Computed values

BaSrHf2O6 (P4/mmm), P4/mmm order with 67% unlike pairs by rev-vdW-DF2 (remark: doubtful: it includes the strain energy of another functional's geometry) → energy relative to the P4/mmm order with 33% unlike pairs 2.098 meV/atom